First-principles data

(001)-oriented Sm$_2$Mo$_2$C$_3$ surface [C2/m, no. 12]
functional: RPBE
RPBE-calculated adsorption energy E$_{ads}$ for CO: -1.67 eV

(001)-oriented InBi surface [P4/nmm, no. 129]
functional: RPBE
RPBE-calculated adsorption energy E$_{ads}$ for CO: -0.01 eV
RPBE-calculated adsorption energy E$_{ads}$ for COOH: 0.66 eV
difference in adsorption energies ΔΔE_ads(CO − COOH) at the RPBE level: -0.67 eV

Hf$_3$CuSi$_3$ [C2/m, no. 12]
functional: RPBE
remark: −1.56 eV on another face
RPBE-calculated adsorption energy E$_{ads}$ for CO: -1.00 eV

In4SnBi4 [I4/m], (301) surface
functional: RPBE
remark: relaxed again to a c axis 6% longer than its try's
RPBE-calculated adsorption energy E$_{ads}$ for CO: 0.00 eV